Computed values

We ran LDA on La$_2$Au$_6$Al in P$\bar{3}$m1, #164 (+0.8% uniaxial strain parallel to [0001]) and found that its density of states within about 0.2 eV of the Fermi level is 0.445 states/eV per atom.